Calculated properties

GeHfO4 (space group P21/m), +3% uniaxial strain along [100] | DFT (PBE) | calculated band gap 3.95 eV
Ni$_2$InBi (space group Pmn2$_1$), ε_[010] = +2.4%, uniaxial | r2SCAN meta-GGA | density of states within about 0.2 eV of the Fermi level 0.568 states/eV per atom
Hg4S2SeTe (space group P3m1) | DFT (PBEsol) | lowest optical phonon at the zone centre (negative if imaginary) 10.70 cm⁻¹
ordered CsCl$_{0.25}$Br$_{0.75}$ (space group Cmmm), ε$_{biax}$ = -1% in the (001) plane | DFT (PBE) | longest distance from Cl to its first shell of neighbours 3.693 Å | strain normal to the (001) plane 0.384 %